Simulation summary

With hybrid DFT (HSE06), we obtain for Co on Si's site in amorphous Si3N4 (remark: this method failed its lab check in oxides; a learned potential made the glass) a site-to-site spread (1σ) of the (0/-1) transition level above the valence band maximum of 0.12 eV, a site-to-site spread (1σ) of the (-1/-2) transition level above the valence band maximum of 0.35 eV and a site-to-site spread (1σ) of the (-2/-3) transition level above the valence band maximum of 0.44 eV.
Calculations on a carbon substitutional on oxygen (C$_\text{O}$) in a-Ti–O (33.3 at.% Ti and 66.7 at.% O) with hybrid DFT (HSE06) (remark: this method failed its lab check; a learned potential made the glass) yield a site-to-site spread (1σ) of the (+2/+1) transition level above the valence band maximum of 0.31 eV, a site-to-site spread (1σ) of the (+2/0) transition level above the valence band maximum of 0.18 eV and a site-to-site spread (1σ) of the (+2/-2) transition level above the valence band maximum of 0.11 eV.
With hybrid DFT (HSE06), we obtain for Ni on Ta's site in amorphous Ta2O5 (remark: this method failed its lab check; a learned potential made the glass; the carrier often lies away from the defect; often metastable) a site-to-site spread (1σ) of the (-3/-4) transition level above the valence band maximum of 0.35 eV.
With hybrid DFT (HSE06), we obtain for a chromium substitutional on aluminum (Cr$_\text{Al}$) in a-Zr–Al–O (18.2 at.% Zr, 18.2 at.% Al and 63.6 at.% O) (remark: this method failed its lab check; a learned potential made the glass) a site-to-site spread (1σ) of the (+2/+1) transition level above the valence band maximum of 0.24 eV, a site-to-site spread (1σ) of the (+1/0) transition level above the valence band maximum of 0.43 eV, a site-to-site spread (1σ) of the (0/-1) transition level above the valence band maximum of 0.33 eV and a site-to-site spread (1σ) of the (+2/0) transition level above the valence band maximum of 0.18 eV.
With hybrid DFT (HSE06), we obtain for an indium substitutional on hafnium (In$_\text{Hf}$) in a-Al–Hf–O (25 at.% Al, 12.5 at.% Hf and 62.5 at.% O) (remark: this method failed its lab check; a learned potential made the glass) a site-to-site spread (1σ) of the (-2/-3) transition level above the valence band maximum of 0.48 eV and a site-to-site spread (1σ) of the (-1/-3) transition level above the valence band maximum of 0.29 eV.
Calculations on a molybdenum substitutional on indium (Mo$_\text{In}$) in a-In–Ga–Zn–O (14.3 at.% In, 14.3 at.% Ga, 14.3 at.% Zn and 57.1 at.% O) with hybrid DFT (HSE06) (remark: this method failed its lab check; a learned potential made the glass) yield a site-to-site spread (1σ) of the (+3/+2) transition level above the valence band maximum of 0.52 eV.
With hybrid DFT (HSE06), we obtain for a hydrogen substitutional on nitrogen (H$_\text{N}$) in a-Si–N–O (36.4 at.% Si, 18.2 at.% N and 45.5 at.% O) (remark: this method failed its lab check in oxides; a learned potential made the glass; HSE06 spreads holes too much in silica) a site-to-site spread (1σ) of the (+1/0) transition level above the valence band maximum of 1.04 eV and a site-to-site spread (1σ) of the (+2/0) transition level above the valence band maximum of 0.71 eV.
With hybrid DFT (HSE06), we obtain for gold in an interstitial position (Au$_\text{i}$) in a-La–Al–O (20 at.% La, 20 at.% Al and 60 at.% O) (remark: this method failed its lab check; a learned potential made the glass) a site-to-site spread (1σ) of the (+2/+1) transition level above the valence band maximum of 0.17 eV, a site-to-site spread (1σ) of the (+1/0) transition level above the valence band maximum of 0.24 eV, a site-to-site spread (1σ) of the (0/-1) transition level above the valence band maximum of 0.19 eV and a site-to-site spread (1σ) of the (+1/-1) transition level above the valence band maximum of 0.19 eV.
With hybrid DFT (HSE06), we obtain for Cr on Al's site in amorphous Al2O3 (remark: this method failed its lab check; a learned potential made the glass; the carrier often lies away from the defect) a site-to-site spread (1σ) of the (+3/+1) transition level above the valence band maximum of 0.24 eV.
With hybrid DFT (HSE06), we obtain for a cobalt substitutional on aluminum (Co$_\text{Al}$) in a-Al–N (50 at.% Al and 50 at.% N) (remark: this method failed its lab check in oxides; a learned potential made the glass; often metastable) a site-to-site spread (1σ) of the (-1/-2) transition level above the valence band maximum of 0.43 eV.
Calculations on a phosphorus substitutional on oxygen (P$_\text{O}$) in a-W–O (25 at.% W and 75 at.% O) with hybrid DFT (HSE06) (remark: this method failed its lab check; a learned potential made the glass; the carrier often lies away from the defect) yield a site-to-site spread (1σ) of the (+1/0) transition level above the valence band maximum of 0.19 eV.
Calculations on a germanium substitutional on zinc (Ge$_\text{Zn}$) in a-Zn–Sn–O (20 at.% Zn, 20 at.% Sn and 60 at.% O) with hybrid DFT (HSE06) (remark: this method failed its lab check; a learned potential made the glass; often metastable) yield a site-to-site spread (1σ) of the (+2/0) transition level above the valence band maximum of 0.18 eV.
With hybrid DFT (HSE06), we obtain for Cd on Si's site in amorphous Si2N2O (remark: this method failed its lab check in oxides; a learned potential made the glass) a site-to-site spread (1σ) of the (0/-1) transition level above the valence band maximum of 0.82 eV.